{"compound": "gallium- and lutetium-codoped wurtzite AlN, with 12.5% and 12.5% of cation sites occupied, respectively", "system": "fully relaxed Al₃₆Ga₆Lu₆N₄₈ supercell, one special quasi-random structure", "method": "r2SCAN+rVV10", "N effective coordination number": 3.8, "mean N bond length [Å]": 1.921}
{"compound": "zinc blende AlN co-doped with 8.33% Zn and 8.33% Hf on the cation sites", "system": "fully relaxed Al₄₀Zn₄Hf₄N₄₈ supercell, one special quasi-random structure", "method": "r2SCAN+rVV10", "N effective coordination number": 3.9, "mean N bond length [Å]": 1.912}
{"compound": "wurtzite AlN with Zn on 4.17% of the cation sites and Hf on 4.17% of the cation sites", "system": "stress-free, one quasi-random Al44Zn2Hf2N48 cell", "method": "r2SCAN+rVV10", "N effective coordination number": 3.9, "mean N bond length [Å]": 1.900}
{"compound": "(Mg, Hf)-codoped AlN in the rocksalt structure (8.33% and 8.33% of cation sites, respectively)", "system": "fully relaxed Al₄₀Mg₄Hf₄N₄₈ supercell, one special quasi-random structure", "method": "r2SCAN+rVV10", "N effective coordination number": 5.9, "mean N bond length [Å]": 2.051}